First-principles data

Al in a void on the film side of the a-Ti0.50Si0.50/Si interface (wide sample 3, site 1, coordinated by 2 Ti and 6 Si) by HSE06 (VASP, unrelaxed, k points: 2) -> segregation energy from the bulk 0.45 eV, shift of the electron barrier 0.004 eV
Sn substituting for Si in atomic plane 4 of the interface between amorphous Ti0.50(Si,Ge)0.50 and Si0.5Ge0.5 (site 1, coordinated by 2 Ge and 2 Si, sample 13) by r²SCAN (our DFT code, on VASP's structure) -> segregation energy from the bulk -0.04 eV, shift of the electron barrier -0.062 eV
S for Si in plane 5 (site 4, with 4 Si as neighbours) at a contact of amorphous Ti0.50(Si,Ge)0.50 on Si0.5Ge0.5, wide sample 5 by HSE06 (VASP, unrelaxed) -> segregation energy from the bulk -0.61 eV, shift of the electron barrier -0.731 eV
gallium impurity occupying silicon site 1 in plane 4, surrounded by 4 Si, at an amorphous Ti0.50Si0.50 contact on silicon (sample 11) by HSE06+SOC -> segregation energy from the bulk -1.09 eV, shift of the electron barrier 0.525 eV
indium impurity occupying silicon site 1 in plane 4, surrounded by 4 Si, at an amorphous Ti0.33Si0.67 contact on silicon (sample 2) by r²SCAN (our DFT code, on VASP's structure, spin orbit: False) -> segregation energy from the bulk -0.17 eV, shift of the electron barrier 0.468 eV
Ge-site Ga impurity in the amorphous overlayer of Ti0.33(Si,Ge)0.67/Si0.5Ge0.5 contact sample #3 (site #6, neighbors Ti ×3, Ge ×1, Si ×2) by HSE06+SOC -> segregation energy from the bulk -0.86 eV, shift of the electron barrier 0.087 eV
Se substituting for Si in atomic plane 3 of the interface between amorphous Ti0.33(Si,Ge)0.67 and Si0.5Ge0.5 (site 2, coordinated by 1 Ge and 3 Si, sample 4) by r²SCAN (our DFT code, on VASP's structure) -> segregation energy from the bulk -0.85 eV, shift of the electron barrier -0.170 eV
selenium impurity occupying silicon site 1 in plane 2, surrounded by 4 Si, at an amorphous Pt0.50Si0.50 contact on silicon (sample 1) by HSE06+SOC -> segregation energy from the bulk -1.67 eV, shift of the electron barrier -0.908 eV
substitutional B on Si site 4 (3 Ti, 2 Ge and 2 Si neighbors) in the amorphous Ti0.50(Si,Ge)0.50 contact layer on Si0.5Ge0.5 (sample 4) by r²SCAN (our DFT code, on VASP's structure) -> segregation energy from the bulk -0.54 eV, shift of the electron barrier -0.07 eV
P dopant occupying void site 2, surrounded by 1 Ti and 4 Si atoms, in the film of amorphous-Ti0.50Si0.50-on-Si contact sample 1 by HSE06+SOC -> segregation energy from the bulk -0.77 eV, shift of the electron barrier 0.106 eV
arsenic impurity occupying silicon site 1 in plane 5, surrounded by 4 Si, at an amorphous Mo0.33Si0.67 contact on silicon (sample 1) by HSE06+SOC -> segregation energy from the bulk -0.44 eV, shift of the electron barrier -0.848 eV
substitutional As on Si site 11, coordinated by 4 Ti and 3 Si, on the film side of the interface between Si and amorphous Ti0.50Si0.50 (wide sample 5) by HSE06+SOC -> segregation energy from the bulk -0.48 eV, shift of the electron barrier 0.016 eV
antimony impurity occupying silicon site 1 in plane 2, surrounded by 4 Si, at an amorphous Ti0.50Si0.50 contact on silicon (sample 14) by HSE06+SOC -> segregation energy from the bulk -0.61 eV, shift of the electron barrier -0.022 eV
Sb substituting for Si in atomic plane 3 of the interface between amorphous Ti0.50(Si,Ge)0.50 and Si0.5Ge0.5 (site 1, coordinated by 3 Ge and 1 Si, sample 7) by r²SCAN (VASP, relaxed, k points: 4, spin orbit: False) -> segregation energy from the bulk -0.48 eV, shift of the electron barrier -0.825 eV, volume added by the dopant 8.26 Å³
P for Ge in the film (site 3, with 4 Ti and 2 Si as neighbours) at a contact of amorphous Ti0.33(Si,Ge)0.67 on Si0.5Ge0.5, sample 3 by HSE06 (our DFT code, unrelaxed, k points: 2) -> segregation energy from the bulk -1.06 eV, shift of the electron barrier -0.153 eV
S dopant occupying void site 3, surrounded by 1 Hf and 5 Si atoms, in the film of amorphous-Hf0.50Si0.50-on-Si contact sample 4 by r²SCAN (VASP, relaxed, k points: 4, spin orbit: False) -> segregation energy from the bulk -3.03 eV, shift of the electron barrier -0.095 eV, volume added by the dopant 11.2 Å³